First-principles data

1. Cr3Sn (Pm-3n), fixed Cr3Al cell: HSE theoretical bandgap energy 0.0 eV
2. ZrTi4Se10 (P-3m1), fixed ZrTi4S10 cell: HSE06+D3(BJ) theoretical bandgap energy 0.0 eV
3. Co2NiAl (Fm-3m), uniaxial strain ε = +1.6% along [111]: GGA-PBEsol electronic DOS in a window of about ±0.2 eV centered on the Fermi energy 0.981 states/eV per atom, average electron speed at the Fermi level 2.160 10⁵ m/s, spin polarisation in the vicinity of the Fermi level -50.94 %, largest local magnetic moment (spin contribution) 0.997 Bohr magnetons, magnetocrystalline anisotropy per atom (positive favours an easy axis over an easy plane) 0.004 meV per atom, E_MCA/V (easy axis positive) 0.056 MJ/m³
4. Mg4IrPtAl2 (P-6m2), +2% isotropic strain within the (0001) plane: HSEsol theoretical bandgap energy 0.0 eV